DFT results

CoRu3B6 in No. 156
functional: DFT (PBEsol)
volumetric mass density: 7.98 g/cm3
energy relative to competing phases: 44 meV/atom
density of states at the Fermi level: 0.15 per eV per atom

CsCuTe2SeS in No. 19
functional: DFT (r2SCAN)
volumetric mass density: 4.72 g/cm3
energy relative to competing phases: 48 meV/atom
cohesive energy Ec: 2.91 eV atom⁻¹

tetragonal CrB in No. 141
functional: DFT (PBEsol)
volumetric mass density: 6.42 g/cm3
energy relative to competing phases: -67 meV/atom
density of states at the Fermi level: 0.50 per eV per atom
expt.: density 6.14 g/cm³ (tetragonal, theoretical density)

MgTcRuB2 in No. 26
functional: DFT (PBEsol)
volumetric mass density: 7.75 g/cm3
energy relative to competing phases: 86 meV/atom
density of states at the Fermi level: 0.58 per eV per atom

MgBe3Se4 in No. 121
functional: r2SCAN+rVV10
volumetric mass density: 3.99 g/cm3
energy relative to competing phases: 59 meV/atom
cohesive energy Ec: 4.05 eV atom⁻¹

Re3OsO in No. 164
functional: DFT (r2SCAN)
volumetric mass density: 18.61 g/cm3
energy relative to competing phases: 21 meV/atom
cohesive energy Ec: 7.24 eV atom⁻¹
density of states at the Fermi level: 0.39 per eV per atom

In4Al2S9 in P63cm
functional: r2SCAN+rVV10
volumetric mass density: 4.22 g/cm3
energy relative to competing phases: 54 meV/atom
cohesive energy Ec: 3.93 eV atom⁻¹

L12 Ni3Pt in Pm-3m
functional: DFT (r2SCAN)
volumetric mass density: 12.97 g/cm3
energy relative to competing phases: -10 meV/atom
cohesive energy Ec: 4.98 eV atom⁻¹
density of states at the Fermi level: 1.28 per eV per atom

LaLu2ScTe6 in No. 36
functional: DFT (r2SCAN)
volumetric mass density: 6.34 g/cm3
energy relative to competing phases: 67 meV/atom
cohesive energy Ec: 4.57 eV atom⁻¹

LiFePtO4 in Imma
functional: DFT (r2SCAN)
volumetric mass density: 6.95 g/cm3
energy relative to competing phases: 19 meV/atom
cohesive energy Ec: 4.70 eV atom⁻¹

TiTa3B8 in P6/mmm
functional: DFT (r2SCAN)
volumetric mass density: 10.46 g/cm3
energy relative to competing phases: 39 meV/atom
cohesive energy Ec: 7.31 eV atom⁻¹
density of states at the Fermi level: 0.25 per eV per atom

In2Ga2Hf5O16 in No. 12
functional: DFT (r2SCAN)
volumetric mass density: 7.84 g/cm3
energy relative to competing phases: 44 meV/atom
cohesive energy Ec: 6.54 eV atom⁻¹

ordered Sn0.5Si0.5O2 in No. 14
functional: DFT (r2SCAN)
volumetric mass density: 5.98 g/cm3
cohesive energy Ec: 5.49 eV atom⁻¹

PtCrNbO6 in No. 149
functional: DFT (r2SCAN)
volumetric mass density: 7.59 g/cm3
energy relative to competing phases: 48 meV/atom
cohesive energy Ec: 5.60 eV atom⁻¹

HfCuSi in I4/mmm
functional: DFT (r2SCAN)
volumetric mass density: 9.89 g/cm3
energy relative to competing phases: -38 meV/atom
cohesive energy Ec: 5.62 eV atom⁻¹
density of states at the Fermi level: 0.28 per eV per atom

Na3PO4 in No. 31
functional: DFT (r2SCAN)
volumetric mass density: 2.51 g/cm3
energy relative to competing phases: 13 meV/atom
cohesive energy Ec: 4.60 eV atom⁻¹
expt.: Na3PO4 (P-421c): cohesive energy 3550.7 kJ/mol, or 4.6 eV per atom (enthalpy of atomisation at 298 K)